Computed values

r²SCAN ΔSCF run on BN (F-43m), Mg on B's site next to a vacancy of N, charge +2, atom: B with 3 N at 1.46 Å, 1.9 Å from the defect (remark: such values missed their lab check, which had only other elements; less sure, as charge may have moved towards the hole) finished: B 1s core-level binding energy shift from the defect-free crystal = 1.77 eV, core-hole screening component of the boron 1s XPS chemical shift vs. the defect-free crystal = -0.36 eV